r²SCAN+rVV10 run on amorphous SiO₂ surface with an OH density of 4.1 nm⁻², reaction O-H* + RuO4 → O-RuO3(OH)* at a full inhibitor layer of benzotriazole (bound by benzotriazole + OH* → C6H4N3* + H2O; 2.1 per nm²), less one molecule per cell,, 1.45 nm² cell (remark: one patch of a glass that a learned potential made; the reference layer relaxed to a lower form; the slab has a lower form) finished: shorter reacting H-O distance at the transition state = 1.10 Å, reacting H-O distance at the transition state (longer of two) = 1.38 Å, r‡(Ru–O) for the reacting atoms = 2.40 Å